second intermediate in the aqueous cleavage of the Si-O bond of SiF3-OSi(OH)3 (a cluster model of SiO2) by water (helped by NH3), 3 further explicit waters, etchant at 1 mol/L, associative path; at this point: adduct | B3LYP-D4/C-PCM | interatomic distance r(Si-O) for the bond to the departing group: 1.645 angstrom
first intermediate in the aqueous cleavage of the Si-O bond of Si(OH)2-O in the ring Si(OH)2O(Si(OH)2O) (a cluster model of strained SiO2) by water (helped by H3PO4), 3 further explicit waters, etchant at 1 mol/L, associative path; at this point: adduct | B3LYP-D4/C-PCM | interatomic distance r(Si-O) for the bond to the departing group: 1.714 angstrom